PET-OMat-S (machine-learned potential) run on InAlN2 in P3m1, No. 156, (0001) biaxial strain, ε = -2% finished: energy relative to the unstrained structure = 10.51 meV atom⁻¹, mean biaxial stress (tension positive) = -6.498 GPa
DFT (PBEsol) run on In2YAlN4 in Pm (remark: doubtful) finished: mean high-frequency relative permittivity = 8.043
MACE-MPA-0 (machine-learned potential) run on fcc Fe in Fm-3m, No. 225 (remark: not the ground state) finished: bulk modulus K = 63 GPa; vs experimental value: bulk modulus = 127 GPa (fcc, zero-pressure value from linear pressure fit, synchrotron X-ray diffraction)
CHGNet 0.3.0 (machine-learned potential) run on VOF in P21/c, No. 14, -0.5% axial strain in the [001] direction finished: volume per atom = 10.8 Å³ per atom
hybrid DFT (HSE06) run on ZnGaAlO4 in Imma, No. 74 finished: theoretical min. direct gap = 5.188 eV
DFT (PBEsol) run on LaH2F in P6/mmm, No. 191, -1% axial strain in the [11-20] direction (remark: without LO-TO splitting) finished: highest-frequency Γ mode without LO–TO splitting = 1144 1/cm
DFT (PBE) run on BiFe2SbO6 in Cm, No. 8, (100) biaxial strain, ε = +2% (remark: doubtful: the gap is so narrow that the bands may be crossed or inverted) finished: theoretical energy gap = 0.03 eV
DFT (PBEsol) run on MgCd2Hg3Se6 in P3m1, No. 156, +1% axial strain in the [1-100] direction finished: volume per atom = 28.3 Å³ per atom
Stillinger-Weber (force field) run on HgZnSe2 in R3m, No. 160, +2% equibiaxial strain in (0001), other strain components zero finished: energy relative to the unstrained structure = 9.049 meV atom⁻¹, mean biaxial stress (tension positive) = 2.769 GPa
DFT (r2SCAN) run on Bi2Rh2O7 in Fd-3m, No. 227 finished: electronic DOS in a window of about ±0.4 eV centered on the Fermi energy = 0.383 states/eV per atom
PET-MAD-S 1.6 (machine-learned potential) run on SbGaAs2 in P-4m2, No. 115 finished: volume per atom = 28.0 Å³ per atom
SevenNet-0 (machine-learned potential) run on Hf2Zr3O10 in C2/m finished: lowest optical-branch frequency at the BZ center (negative for an imaginary mode) = 92.93 1/cm
MACE-MPA-0 (machine-learned potential) run on TaNbAsP in P3m1, +3.6% shear strain between [11-20] and [0001] finished: energy relative to the unstrained structure = 9.381 meV atom⁻¹, τ = 5.115 GPa
DFT (PBE) run on Ba2TiTaO6 in P4/mmm, No. 123 finished: volume per atom = 13.6 Å³ per atom
DFT (PBE) run on KTaO3 in Pm-3m, No. 221 finished: ν (Hill average) = 0.230, longitudinal wave velocity of the polycrystalline aggregate = 7.175 km/s, shear sound speed (polycrystalline) = 4.248 km/s, Debye temperature ΘD from the average sound velocity = 595.1 K; vs experimental value: Poisson's ratio = 0.27, Debye temperature = 594 K (cubic perovskite, from elastic constants)
revTPSS run on WMoN2 in P-3m1, No. 164, sheared by +1.5% between the [1-100] and [0001] axes finished: electronic DOS in a window of about ±0.2 eV centered on the Fermi energy = 0.430 states/eV per atom, Fermi-surface average of vF = 7.444 10⁵ m/s